## Si(100)-(2×1), with one H on each dimer atom, reaction Si-H* + MoOF4 → Si-F* + MoHOF3, 1.18 nm² cell
r2SCAN+rVV10 results
remark: this method missed its lab check on barriers; an electron probably moves on adsorption
reaction barrier from the adsorbed state: 0.90 eV

## clean Si(001)-2×1 with its top two layers of Ge, reaction SiH2Cl2(g) → SiH2Cl* + Cl* (dissociative adsorption; the two halves go to facing atoms of two dimer rows) at whichever two nearby dimer atoms give the lowest path (bare Ge and bare Ge), surface cell area 2.36 nm²
r2SCAN+rVV10 results
remark: this method missed its lab check on barriers; no saddle was found; the barrier from the intact adsorbed state is unknown
ΔE‡ (from the start of the path): 0.00 eV

## aminated monoclinic HfO2(001), with 3.8 bridging NH2 and 3.8 bridging OH per nm², etch step *Hf + *NH2 + HF(g) + H2O(g) → *Hf-F + H2O(g) + NH3(g) (HF turning NH2 into NH3, with H2O as the proton's relay), surface unit cell of 1.06 nm²
HSE06-D3(BJ)//r2SCAN+rVV10 results
remark: not checked against measurements; the surface is metastable, as it has a lower form
energy barrier from the adsorbed state: 0.13 eV
TS energy relative to separated reactants: -0.91 eV
reverse reaction barrier with the products still adsorbed: 1.06 eV

## (101) surface of α-cristobalite SiO2 with a single-silanol density of 4.9 nm⁻², etch step (*O)3SiCl + Cl2(g) → (*O)2SiCl2 + *OCl (Cl2 breaking the Si-O back bond), 1.63 nm² supercell
RPBE//r2SCAN+rVV10 results
remark: r2SCAN+rVV10 missed its lab check on barriers; a lower path may exist
activation energy Ea with respect to the adsorbed reactant state: 3.07 eV
barrier height relative to the separated reactants: 3.17 eV
backward activation energy Ea,b: 0.27 eV
overall reaction barrier, taken as the greatest climb from any state to one after it: 3.17 eV

## clean Si(001)-(2×1) capped with a single atomic layer of Sb, reaction Sn (adatom) + Sb (top layer) → Sn (top layer) + Sb (adatom) (an adatom's exchange into the top layer), surface cell area 2.36 nm²
r2SCAN+rVV10 results
remark: not checked against measurements; a spin crossing wasn't calculated; the path was followed in a higher electronic state
forward activation energy: 1.08 eV
ΔE‡_rev: 0.49 eV

## otherwise hydrogen-covered 4H-SiC(000-1), reaction SiH3Cl(g) → SiH3* + Cl* (dissociative adsorption) at two neighbouring top atoms (bare C and bare C), surface cell area 0.98 nm²
rev-vdW-DF2//r2SCAN+rVV10 results
remark: r2SCAN+rVV10 missed its lab check on barriers; a spin crossing wasn't calculated; its electronic state is in doubt
energy barrier measured from the adsorbed state: 0.50 eV
transition state energy with respect to the isolated reactants: 0.18 eV
ΔE‡_rev: 3.13 eV
effective energy barrier (largest climb from any state to any later state on the path): 0.50 eV

## amorphous Al2O3 surface with an OH density of 7.2 nm⁻², reaction O-H* + B2H6 → O-B2H5* + H2, 1.11 nm² surface unit cell
r2SCAN+rVV10 results
remark: this method missed its lab check on barriers; a higher saddle may lie on the way; includes a surface proton's move; one patch of a glass that a learned potential made; other bonds change too; the slab has a lower form
reaction barrier from the adsorbed state: 0.82 eV

## β-Si3N4(0001) with 6.0 NH2 and 6.0 NH per nm², etch step (*N)Si(OH)3 + HCOOH(g) → *NH + Si(OCHO)(OH)3(g) (HCOOH breaking the last Si-N back bond; once the site has reacted with 2 H2O), 1.50 nm² cell
rev-vdW-DF2//r2SCAN+rVV10 results
remark: r2SCAN+rVV10 missed its lab check on barriers
energy barrier from the adsorbed state: 1.59 eV
TS energy relative to separated reactants: 0.73 eV
reverse reaction barrier with the products still adsorbed: 1.86 eV

## AlN(0001) slab in which three of every four top aluminum atoms carry NH2 and the fourth carries NH3, reaction N-H* + MoOF4 → N-MoOF3* + HF, 1.00 nm² surface unit cell
r2SCAN+rVV10 results
remark: this method missed its lab check on barriers; an unconfirmed saddle; includes a surface proton's move; other bonds change too; the polar slab has an unscreened field; the saddle may be that of another motion
reaction barrier from the adsorbed state: 0.71 eV

## 2×1-reconstructed Ge(100) with both atoms of each dimer terminated by one H apiece, reaction SiH4 → SiH3* + H*, 1.28 nm² surface unit cell
optB88-vdW//r2SCAN+rVV10 results
remark: r2SCAN+rVV10 missed its lab check on barriers
reaction barrier from the adsorbed state: 1.66 eV
TS energy relative to separated reactants: 1.40 eV

## bare (100) face of TiN, reaction Ru(tmm)(CO)3 → Ru(tmm)(CO)2* + CO* (Ru(tmm)(CO)3 = tricarbonyl(trimethylenemethane)ruthenium) at a full inhibitor layer of N,N-dimethylaniline (bound by PhNMe2 → C8H10N* + ½ H2; 2.2 per nm²), 1.78 nm² surface unit cell
optB88-vdW//r2SCAN+rVV10 results
remark: not checked against measurements; its electronic state is in doubt
reaction barrier from the adsorbed state: 1.96 eV